HfZrON2 (I4mm), at 600 K / r2SCAN meta-GGA / median heat-carrier MFP: 46 nm / median group velocity of heat-carrying phonons: 3.4 km s⁻¹ / median heat-carrier lifetime: 12 ps
CuPt2S4 (P2/m), at 600 kelvin / r2SCAN meta-GGA / frequency ω at which the normalized cumulative κL reaches 50%: 44 cm-1 / frequency ω at which the normalized cumulative κL reaches 90%: 97 cm-1